DFT results

| formula | symmetry | system | method | remark | result |
|---|---|---|---|---|---|
| W | Im-3m | solute In on the (110) surface, unreconstructed, with the step along [1-11], on the vicinal (5 4 -1) surface with terraces 11.6 Å wide, one In per 8.2 Å of step | r²SCAN+rVV10 on rescaled PBEsol geometries | this method missed its lab check | step binding energy (most stable step site vs. most stable terrace site, positive if the step is favored) 0.36 eV; change in step line energy upon In segregation from the terrace to the step edge -44 meV/Å; log₁₀(θ_step/θ_terrace) for the most favorable step and terrace sites in the dilute Boltzmann limit at 25 °C 6.1; log₁₀(θ_step/θ_terrace) for the most favorable step and terrace sites in the dilute Boltzmann limit at 200 °C 3.8; log₁₀(θ_step/θ_terrace) for the most favorable step and terrace sites in the dilute Boltzmann limit at 400 °C 2.7 |
| Cu (copper) | Fm-3m, #225 | lead as a solute on the (111) face, unreconstructed stepped (557) surface with 12.4 Å wide terraces and close-packed A-type steps ({100}-type microfacets), one Pb every 7.6 Å along the step direction | GGA-PBEsol | the same calculation in r2SCAN+rVV10 missed its lab check; sensitive to the k-mesh | step binding energy (most stable step site vs. most stable terrace site, positive if the step is favored) 0.34 eV; change in step line energy upon Pb segregation from the terrace to the step edge -44 meV/Å; log₁₀(θ_step/θ_terrace) for the most favorable step and terrace sites in the dilute Boltzmann limit at 25 °C 5.7; log₁₀(θ_step/θ_terrace) for the most favorable step and terrace sites in the dilute Boltzmann limit at 200 °C 3.6; log₁₀(θ_step/θ_terrace) for the most favorable step and terrace sites in the dilute Boltzmann limit at 400 °C 2.5 |